Calculated properties

When Mo5V2S13 (No. 146) is calculated with r2SCAN, the V/N is 18.0 A^3/atom.